First-principles data

compound, case, method, remark, lowest harmonic frequency in the band [cm-1], position of the band's highest-lying mode in the harmonic approximation [cm-1]
α-cristobalite SiO₂(101) slab bearing 4.9 single silanols (≡Si-OH) per square nanometer of surface, "band of the skeletal bend at CH bonded to two C and Hf (mixed with the bend of CH bonded to two C and Hf; skeletal bend at Hf bonded to five C and three O; the higher in wavenumber of 2 such; 2 modes per cell) at the reacting site before the step O-Hf(C5H5)(OH)2* + H2O → O-Hf(OH)3* + CpH (earlier: HfCp(NMe2)3 binds at O-H and loses NMe2 as HNMe2, then H2O replaces the grafted group's NMe2 with OH, releasing HNMe2 (twice)), 1.6 nm² per periodic cell", r2SCAN+rVV10, such values missed their lab check in r2SCAN+rVV10, 858, 862